{"compound": "orthorhombic BiNbO4(110)/hexagonal BN(0001) stack", "method": "r2SCAN+rVV10 with HSE06 band edges", "valence band step from BN to BiNbO4 [eV]": -0.841, "conduction band step from BN to BiNbO4 [eV]": -2.22}
{"compound": "TaW3B2", "space_group": "Fmm2", "system": "partner: Cu(001)", "method": "r²SCAN", "work of adhesion Wad on Cu(001) (r2SCAN) [J/m²]": 4.05, "wetting ratio with the copper (001) surface calculated using the r²SCAN meta-GGA": 1.16}
{"compound": "Ti3VC4", "space_group": "R-3m", "method": "r²SCAN", "enthalpy of formation [eV/atom]": -0.88}
{"compound": "Al0.1875Ga0.8125N/Al0.8125Ga0.1875N heterojunction on a (0001) Al0.8125Ga0.1875N substrate", "method": "HSE06 + SOC", "conduction band step from Al0.1875Ga0.8125N to Al0.8125Ga0.1875N [eV]": 0.837, "calculated band gap Eg of Al0.1875Ga0.8125N [eV]": 3.68, "calculated band gap Eg of Al0.8125Ga0.1875N [eV]": 5.09}
{"compound": "Li2ZnBe3B2O8", "space_group": "P-4", "method": "r²SCAN", "net magnetic moment μ [μ_B/atom]": 0.00}
{"compound": "Ni3InSn", "space_group": "R-3m", "system": "partner: GaN(10-10)", "method": "r2SCAN+rVV10 with HSE06's edges", "r2SCAN+rVV10 n-type SBH with GaN(10−10) using band edges from HSE06 [eV]": 1.58, "hole barrier height Φh of the Schottky contact to GaN(10−10), calculated with r2SCAN+rVV10 and HSE06 band-edge positions [eV]": 1.66}
{"compound": "P-3m1 PtSe2(0001) on P3121 Se(10-10)", "method": "r2SCAN+rVV10 with HSE06 band edges", "remark": "this method failed a lab check: a barrier's change between two metals on one substrate", "barrier height ΦBn [eV]": 0.949, "barrier height ΦBp [eV]": 0.626}
{"compound": "Pmmn TaNi3(001) on R-3 ZnPtF6(01-12)", "method": "r2SCAN+rVV10 with HSE06 band edges", "remark": "this method failed a lab check: a barrier's change between two metals on one substrate", "barrier height ΦBn [eV]": 1.81, "barrier height ΦBp [eV]": 2.45}
{"compound": "cubic ThRh3(100)/cubic CaS(100) junction", "method": "r2SCAN+rVV10", "remark": "this method failed a lab check: work of separation", "work of interfacial separation [J/m²]": 1.99}
{"compound": "Cu/Si(100) contact", "expt.": "Cu on Si: Schottky barrier for electrons = 0.668 eV (n-type, from temperature variation of saturation current, J-V temperature dependence), Schottky barrier for holes = 0.46 eV (p-type)", "method": "r2SCAN with HSE06 band edges", "barrier height ΦBn [eV]": 0.502, "barrier height ΦBp [eV]": 0.617}
{"compound": "F-43m ZnSe(110) on F-43m CdTe(110)", "expt.": "the interface of ZnSe with CdTe: valence band offset = 0.2 eV (in size, (100) face, ZnSe on CdTe(100), photoemission), conduction band offset = 0.96 eV (in size, (100) face, ZnSe on CdTe(100), photoemission)", "method": "r2SCAN+rVV10 with HSE06 band edges", "valence band step from CdTe to ZnSe [eV]": -0.474, "conduction band step from CdTe to ZnSe [eV]": 0.577}
{"compound": "orthorhombic BaTiO3(100)/tetragonal CaGeN2(001) junction", "method": "r2SCAN+rVV10", "minimum distance across the interface d_min [Å]": 1.82}
{"compound": "Ir(001)/Al2O3(01−12) (corundum type) interface", "method": "r2SCAN+rVV10 with HSE06 band edges", "barrier height ΦBn [eV]": 4.53}
{"compound": "cubic GaP(110)/cubic ZnS(110) stack", "expt.": "the interface of ZnS with GaP: valence band offset = 0.83 eV (GaP's edge is the higher)", "method": "r2SCAN+rVV10 with HSE06 band edges", "valence band step from ZnS to GaP [eV]": 1.13, "conduction band step from ZnS to GaP [eV]": -0.0648}
{"compound": "tetragonal ZrSiO4(100)/tetragonal HfGeO4(112) junction", "method": "r2SCAN+rVV10", "work of interfacial separation [J/m²]": 2.40, "minimum distance across the interface d_min [Å]": 1.78, "interface dipole [eV]": -0.268}
{"compound": "GaAs0.5625Sb0.4375/AlAs0.9375Sb0.0625 on AlAs0.75Sb0.25(001)", "method": "HSE06 + SOC", "conduction band step from GaAs0.5625Sb0.4375 to AlAs0.9375Sb0.0625 [eV]": 0.0740, "valence band step from AlAs0.9375Sb0.0625 to GaAs0.5625Sb0.4375 [eV]": 0.847, "calculated band gap Eg of GaAs0.5625Sb0.4375 [eV]": 0.796, "calculated band gap Eg of AlAs0.9375Sb0.0625 [eV]": 1.72}
{"compound": "cubic KF(100)/tetragonal KInTe2(110) stack", "method": "r2SCAN+rVV10 with HSE06 band edges", "valence band step from KInTe2 to KF [eV]": -4.00, "conduction band step from KInTe2 to KF [eV]": 2.79}
{"compound": "GdSi/Si(100) contact", "method": "r²SCAN", "interfacial energy σ [J/m²]": 0.805}
{"compound": "BeZn2P2", "space_group": "P4_2/nmc", "method": "r²SCAN", "enthalpy of formation [eV/atom]": -0.26}
{"compound": "cubic Th(111) contact on hexagonal AlN(0001)B, fit 2", "method": "r2SCAN+rVV10 with HSE06 band edges", "remark": "this method failed a lab check: a barrier's change between two metals on one substrate", "barrier height ΦBn [eV]": 1.87, "barrier height ΦBp [eV]": 3.77}
{"compound": "Sr(BF4)2", "space_group": "P-4n2", "method": "HSE06", "calculated Eg [eV]": 10.37}
{"compound": "Fm-3m YB12(110) on F-43m AlP(110)", "method": "r2SCAN+rVV10 with HSE06 band edges", "remark": "this method failed a lab check: a barrier's change between two metals on one substrate", "barrier height ΦBn [eV]": 0.274, "barrier height ΦBp [eV]": 1.99}
{"compound": "cubic NaCl(110)/orthorhombic Ca2SnO4(101) stack", "method": "r2SCAN+rVV10 with HSE06 band edges", "valence band step from Ca2SnO4 to NaCl [eV]": -1.25, "conduction band step from Ca2SnO4 to NaCl [eV]": 0.964}
{"compound": "orthorhombic DyCl3(001)/InSe(0001) [P6_3/mmc] stack", "method": "r2SCAN+rVV10 with HSE06 band edges", "remark": "4f levels left out", "valence band step from InSe to DyCl3 [eV]": -2.92, "conduction band step from InSe to DyCl3 [eV]": 0.744}